Computed values

1. gaseous NiCl2(CO)3: ωB97M-V//ωB97X-D3(BJ) ground-state multiplicity 3